Simulation summary

lithium chromium iron phosphide (LiCr3Fe3P4) in P-6m2 by DFT-PBE => volume 11.8 Å³ per atom
potassium niobium selenide (KNbSe3) in R3m by DFT-r2SCAN => theoretical smallest direct gap 0.848 eV